Simulation summary

oxygen vacancy in TiN(001)/m-HfO₂(010)/TiN(001) stack with 3.7 extra O atoms per nm², interface #1, 6.7 Å from the electrode's outermost atomic layer, in the monoclinic phase of HfO₂, CN = 3 (Hf), 9.4×10¹³/cm² by DFT (r2SCAN) (remark: one site in one model) → q at EF of the electrode 2 e, number of electrons the electrode gains from the defect, from Bader analysis 1.05, smallest Hf-Hf separation across the vacancy 3.78 Å